Crystal, Space group, System, Method, Remark, Result
BiAsS3, Pmn21, -, vdW-DF-cx, doubtful: it includes the strain energy of another functional's geometry, enthalpy of formation -0.31 eV atom⁻¹
C1 P2 V2, C2/m, -, HSE06+D3(BJ), -, calculated VBM–CBM gap 0.00 eV
Ga1 Nb1 Zn2, P4/mmm, uniaxially strained by -0.75% along [100], DFT-r2SCAN, without LO-TO splitting, maximum zone-center phonon frequency (no LO-TO splitting) 255 cm^-1
Mo3 Nb4 Ru1, P4/mmm, -, DFT-PBEsol, -, elastic stiffness c33 418.6 GPa; elastic stiffness c44 69.21 GPa; VRH Poisson's ratio 0.334; polycrystalline longitudinal sound velocity 6.031 km s⁻¹; aggregate shear-wave velocity VS 3.010 km s⁻¹; θD from the mean sound velocity 398.1 K
quaternary Heusler MnCoNiAl, -, -, MS-PBEl, -, calculated VBM–CBM gap 0.00 eV
K2 Se4 Tl1 V1, I4̄2m, uniaxially strained by +1% along [001], DFT-PBEsol, -, mean atomic volume 29.4 Å³ per atom
Ti3C2Ge, P63/mmc, -0.8% biaxial strain in the (0001) plane, DFT-PBEsol, -, "near-Fermi-level density of states (DOS, window half-width ≈ 0.4 eV) 0.312 states/eV per atom; strain-induced change in total energy 2.094 meV/atom; mean in-plane stress σ∥ (positive = tensile) -3.440 GPa"
S6 Sn1 Zr2, C2/m, -, mBEEF, -, conduction-band effective mass 0.64 m₀
Se4 W1 Zn1, C2/c, -, optB88-vdW, -, "near-Fermi-level density of states (DOS, window half-width ≈ 0.4 eV) 0.296 states/eV per atom"
Ag1 Ge1 Hf1, P6̄m2, -, PBEsol+SOC, -, enthalpy of formation -0.27 eV atom⁻¹
Al2B2AsBi3, C2, -, SevenNet-0 (machine-learned potential), -, polycrystalline shear modulus in the Voigt-Reuss-Hill approximation 13.51 GPa; E_Hill 38.01 GPa; VRH Poisson's ratio 0.406; polycrystalline longitudinal sound velocity 3.562 km s⁻¹; aggregate shear-wave velocity VS 1.417 km s⁻¹; θD from the mean sound velocity 165.7 K
Br2 Cl4 Cs2 S1, I4/mmm, -, WC, -, elastic stiffness c33 18.28 GPa; elastic stiffness c44 8.74 GPa; VRH Poisson's ratio 0.252; polycrystalline longitudinal sound velocity 2.485 km s⁻¹; aggregate shear-wave velocity VS 1.431 km s⁻¹; θD from the mean sound velocity 152.2 K
Ba3SrGa4Si4, P-6m2, -0.75% uniaxial strain along [0001], DFT-PBEsol, -, mean atomic volume 25.1 Å³ per atom
Ag2 K1 O4 Rb1, Amm2, under 7.5 GPa, DFT-HSE06, -, calculated VBM–CBM gap 2.25 eV
Au1 O4 Sb1, I4̄, -, PET-MAD-S 1.6 (machine-learned potential), -, incompressibility 45 GPa
Cd2I3Cl3, C2, +1% biaxial strain in the (001) plane, DFT-PBEsol, -, lowest zone-center optical phonon frequency (negative if imaginary) 21.27 cm^-1; average high-frequency dielectric constant 3.308; n∞ (orientational average) 1.819